DFT results

MgO [Fm-3m], C on O's site, charge +3, spin 1/2, about Cs symmetry, nucleus: Mg with 5 O at 1.88 to 2.32 Å and 1 C at 1.97 Å, 1.97 Å from the atom with the most spin | PBEsol on HSE06 geometries (remark: this charge is never the stable one) | quadrupole coupling eQVzz/h of ²⁵Mg: 9.29 MHz | net spin on the atom (in its Voronoi cell): 0.063 electrons